{"compound": "Pt6AgAu", "space_group": "P4/mmm", "system": "2 + 2 superlattice", "method": "MACE-MPA-0 (machine-learned potential)", "formation energy per atom [eV per atom]": 0.06}
{"compound": "ReSSe", "space_group": "F-43m", "method": "r2SCAN meta-GGA", "formation energy per atom [eV per atom]": -0.56}